Calculated properties

Calculations on recoil-free γ-ray resonance absorption by gold-197 in YAuZn11 (C2/m) with r2SCAN yield a Mössbauer quadrupole splitting of gold of -0.76 mm/s, a principal EFG component V_zz at the Au site of -6.51 ×10²¹ V/m² and an asymmetry parameter of the electric field gradient at Au of 0.77.
With r2SCAN, we obtain for CrSi2-type NbGe2 a square root of the per-axis mean-square displacement (MSD) of Nb at 0 K of 0.032 Å and a square root of the per-axis mean-square displacement (MSD) of Ge at 0 K of 0.038 Å.
With r2SCAN, we obtain for recoil-free γ-ray resonance absorption by gold-197 in Ca2AuZn6 (P-3m1) a Mössbauer quadrupole splitting of gold of 0.02 mm/s.
With r²SCAN+rVV10, we obtain for the single-layer TiS3/Al (111) interface (remark: the sheet didn't stay whole) a change in vacuum level upon adsorption of the 2D material of 0.833 eV.
With r²SCAN with HSE06 band edges, we obtain for a Sn(Bi) center in Bi7Nb3O18 (P1) (site 1a at 0.91 0.71 0.41, in the growth that favours it most) an E_f(q = +1, E_F = E_VBM) of 0.02 eV.
With r2SCAN, we obtain for recoil-free γ-ray resonance absorption by iridium-193 in CaIr2Al10 (Cmcm) a Mössbauer quadrupole splitting of iridium of 0.83 mm/s, a principal EFG component V_zz at the Ir site of 5.27 ×10²¹ V/m² and an asymmetry parameter of the electric field gradient at Ir of 0.33.
Calculations on Ti2Co2In (Immm) with r2SCAN yield an AFM ordering temperature (T_N) of 175 K.
With r²SCAN with HSE06 band edges, we obtain for a Co(Zn) center in Sr2ZnPdO5 (Cmc21) (in equilibrium with the phases into which the crystal would decompose) (remark: further charges may be stable) a defect formation energy E^f for a mid-gap Fermi level of 0.19 eV.